First-principles data

| Formula | Symmetry | Theory | Result | observed |
|---|---|---|---|---|
| BaCaCo4O7 | P1 | r2SCAN+U | density 4.94 g/cm³; energy above competing phases 26 meV/atom | - |
| TiTaH | P2 | DFT-r2SCAN | magnetic moment 0.14 μB per atom | - |
| KCuF4 | I4/mcm | DFT-HSE06 | computed least direct gap 4.24 eV; density 3.06 g/cm³ | - |
| KNa2Bi | Fm-3m | DFT-r2SCAN | magnetic moment 0.00 μB per atom | - |
| Au2TiIn | Fm-3m | DFT-PBEsol | density 13.09 g/cm³; states at Fermi level 0.51 per eV per atom | - |
| W3Tc | Pm-3n | DFT-PBE | magnetic moment 0.00 μB per atom | - |
| NaBeP | P4/nmm | HSEsol | magnetic moment 0.00 μB per atom | - |
| ClOF | Cc | r2SCAN+rVV10 | magnetic moment 0.00 μB per atom | - |
| YbOs2Si | Cmcm | DFT-r2SCAN | formation energy -0.26 eV per atom | - |
| BaBeSi2O6 | Cc | DFT-HSE06 | computed least direct gap 4.97 eV | - |
| RbYb2Br5 | I4/mcm | r2SCAN+rVV10 | magnetic moment 0.00 μB per atom | - |
| Ag2PbO2 | C2/c | DFT-r2SCAN | computed band gap 1.58 eV | - |
| RbMn4AsSe3 | Amm2 | DFT-r2SCAN | largest atomic moment 4.03 μB; magnetisation 0.00 T; lead of parallel spins over the best other order -423 meV per magnetic atom | - |
| Fe5B2 | C2/c | DFT-r2SCAN | density 7.31 g/cm³; energy above competing phases 63 meV/atom; cohesive energy 5.25 eV/atom; states at Fermi level 0.46 per eV per atom | - |
| Al2S3 | R-3c | DFT-HSE06 | computed least direct gap 3.69 eV | Al2S3 (α, P61): band gap = 4.1 eV (300 K) |
| Rb2GeO3 | P-1 | r2SCAN+U | density 4.25 g/cm³ | - |